First-principles data

| compound | space group | system | method | remark | result |
|---|---|---|---|---|---|
| CoNiPt₂ | P4/mmm, No. 123 | - | LDA | - | density of states within about 0.4 eV of the Fermi energy 1.406 states/eV per atom; spin polarisation in the vicinity of the Fermi level -48.61 %; maximum atom-resolved spin moment 1.814 μ_B; E_MCA (positive: easy axis, negative: easy plane) 0.954 meV/atom; magneto-crystalline anisotropy energy (MAE) per volume (positive values favour an easy axis) 11.85 MJ/m³; orbital contribution to the magnetic moment of the most magnetic element 0.115 μ_B |
| C54 titanium disilicide | Fddd, No. 70 | W on the Si site, 1 in 24 | HSE06 | - | density of states within about 0.4 eV of the Fermi energy 0.321 states/eV per atom |
| SnZnO2 | P-1 | (001) surface, 22.2 Å film | HLE16 | - | theoretical energy gap 2.49 eV |
| PdSe (palladium(II) selenide) | P4₂/mmc, No. 131 | (101) surface, 12.7 Å film | r²SCAN | - | surface energy σ 0.56 J/m2 |
| NaMnCl3 | R-3 | (0001) surface, 12.3 Å film | LDA | - | maximum atom-resolved spin moment 4.602 μ_B |
| WCrMn₄ | F4̄3m, No. 216 | Re on the W site, 1 in 4 | HSE06 | - | ΔE_sub -0.43 eV |
| In₂S₂Se | C2/c, No. 15 | (001) surface, 8.9 Å film | r²SCAN | - | EA 4.62 eV |
| BaMgAu₂Ga | I4̄m2, No. 119 | - | GGA-PBEsol | - | frequency of the lowest Γ-point optical mode (negative values denote imaginary frequencies) 59.46 cm-1 |
| AsSe₂ | C2/m, No. 12 | Bi on the Se site (next to 1 Se), 1 in 24 | PET-OMat-S (machine-learned potential) | doubtful: it includes the strain energy of another functional's geometry | ΔE_sub 0.44 eV |
| MgAg₂SnSe₄ | I4̄, No. 82 | Pb on the Ag site (site 2 of 2), 1 in 8 | LDA | doubtful: it includes the strain energy of another functional's geometry | ΔE_sub 0.54 eV |
| Pt₄GaSi | P4/mmm, No. 123 | - | r2SCAN+SOC | - | density of states within about 0.4 eV of the Fermi energy 0.190 states/eV per atom |
| LaRhPdSbAs | - | film with its surfaces parallel to the (100) planes, about 9 Å thick (on the ordered crystal's own axes) | HSE06 | - | WF 4.22 eV |
| Cs2Mg2Zn6As5P | Fmm2 | - | r²SCAN | - | mean atomic volume 23.8 A^3/atom |
| Sr₂NH (strontium nitride hydride) | Fd3̄m, No. 227 | - | GGA-PBEsol | - | enthalpy of formation -0.72 eV atom⁻¹ |
| TiTe₃ (titanium tritelluride) | P2₁/m, No. 11 | - | r2SCAN+D3(BJ) | - | density of states within about 0.4 eV of the Fermi energy 0.334 states/eV per atom |
| CrZn3Ir5 | Imm2 | - | SevenNet-0 (machine-learned potential) | - | polycrystalline transverse sound velocity 1.438 km/s; θD from elastic constants 201.4 K |
| zinc-blende boron arsenide | - | Cr on the B site, 1 in 27 | PBEsol+DMFT | - | highest long-lived on-site d-electron moment in the paramagnetic (PM) phase 3.256 μ_B; largest unscreened (instantaneous) d-shell local moment 3.518 μ_B |
| SnGe₇Si₄ | Pm, No. 6 | neutral Ge monovacancy (site 4 of 7), 24-atom cell, from the pure elements | LDA | doubtful: it includes the strain energy of another functional's geometry | ΔEf 2.68 eV |
| Zr₃HfO₈ | Pmm2, No. 25 | N on the O site (site 1 of 6), 12.5% N | r²SCAN | - | unit-cell parameter a 3.442 Å; b 7.719 Å; cell length c 5.175 Å; mean distance between the dopant and its 2 nearest neighbours 2.140 Å; per-atom volume change ΔV/V0 2.158 % |
| MnCo₂As₂ | P3̄m1, No. 164 | - | BEEF-vdW | - | net spin moment 0.71 μ_B/atom |
| TaAlN₂ | P3m1, No. 156 | (112̄0) surface, 7.8 Å film | TASK | - | density of states within about 0.2 eV of the Fermi energy 0.312 states/eV per atom |
| Nb₄AlGeC₂ | P6̄m2, No. 187 | (112̄0) surface, 7.9 Å film | rev-vdW-DF2 | - | WF 4.06 eV |
| As₄S₃O | P1, No. 1 | - | r2SCAN+D3(BJ) | doubtful: the cell and its end members may not have kept one structure | formation energy referenced to the C2/m phases of AsS and AsO 19.49 meV/atom |
| Ge₂STe | P2₁/m, No. 11 | (110) surface, 16.4 Å film | HSEsol+SOC | - | theoretical energy gap 0.93 eV |